{"formula": "orthorhombic Bi2 O6 W1", "sg": "Cmc2_1", "xc": "r2SCAN meta-GGA", "electron effective mass [electron masses]": 1.50}
{"formula": "tetragonal As5 Nb4 Rh5", "sg": "I-4", "xc": "r2SCAN meta-GGA", "electron effective mass [electron masses]": 0.60}
{"formula": "monoclinic Ga1 O12 Rb2 Si4 Y1", "sg": "C2/c", "xc": "r2SCAN meta-GGA", "electron effective mass [electron masses]": 0.55}
{"formula": "tetragonal Br2 Rb1 Tl1", "sg": "P4/mmm", "xc": "r2SCAN+rVV10", "electron effective mass [electron masses]": 0.27}
{"formula": "beta-KSiH3", "xc": "r2SCAN meta-GGA", "electron effective mass [electron masses]": 0.76}
{"formula": "monoclinic Cl6 Pb1 Rb2 Sr1", "sg": "P2_1/c", "xc": "r2SCAN+rVV10", "electron effective mass [electron masses]": 1.30}
{"formula": "cubic ZnO2", "xc": "r2SCAN meta-GGA", "electron effective mass [electron masses]": 1.90}
{"formula": "triclinic C10H7BrClNO", "sg": "P-1", "xc": "r2SCAN+rVV10", "electron effective mass [electron masses]": 7.50}
{"formula": "triclinic C8H8N2S", "sg": "P-1", "xc": "r2SCAN+rVV10", "electron effective mass [electron masses]": 2.70}
{"formula": "monoclinic Rb3 Sc1 Te6 Y2", "sg": "C2/m", "xc": "r2SCAN+rVV10", "electron effective mass [electron masses]": 0.61}
{"formula": "monoclinic O5 Pt1 Se2", "sg": "C2/c", "xc": "r2SCAN+rVV10", "electron effective mass [electron masses]": 1.60}
{"formula": "trigonal H2 Hf1 O6 P2", "sg": "P-3", "xc": "r2SCAN+rVV10", "electron effective mass [electron masses]": 0.99}
{"formula": "cubic F1 K3 O4 Te1", "sg": "P-43m", "xc": "r2SCAN meta-GGA", "electron effective mass [electron masses]": 0.80}
{"formula": "Y2MgS4", "sg": "Pnma", "xc": "r2SCAN meta-GGA", "electron effective mass [electron masses]": 0.71}
{"formula": "triclinic C6H20CuNiO16", "sg": "P-1", "xc": "r2SCAN+U+rVV10", "electron effective mass [electron masses]": 45.00}
{"formula": "In2NpSbO8", "sg": "Cmmm", "xc": "r2SCAN meta-GGA", "electron effective mass [electron masses]": 2.20}